Simulation summary

Calculations on tetragonal RbClF(100) (I4/mmm) (7.9 Å film) with vdW-DF-cx yield an ionization energy of 4.75 eV.

Calculations on neutral antisite tin on the selenium sublattice (Sn$_{\mathrm{Se}}$) (2-fold site) in a sheet of Sn$_3$Se$_3$S (28-atom cell) with N12-SX (remark: doubtful) yield an ionization energy of 4.54 eV.

With hybrid DFT (HSE06), we obtain for orthorhombic BeGeN$_2$(010) (Pna2$_1$) (8.9 Å film) an ionization energy of 6.76 eV.

With DFT (r2SCAN), we obtain for trigonal TiMo$_2$SiC$_4$(11-20) (P3m1) (5.0 Å film) an ionization energy of 4.11 eV.